Computed values

HSE06 predicts that a neutral La vacancy (next to 4 Cu and 3 Ir) in La4Ir3Cu (space group Pmm2) (32-atom cell, from the pure elements) (remark: doubtful: it includes the strain energy of another functional's geometry) has an E_f of 3.05 eV.

rev-vdW-DF2 gives Sn3CuPd4Ba2 (space group P-4m2) a near-Fermi-level density of states (DOS, window half-width ≈ 0.4 eV) of 0.574 states/eV per atom.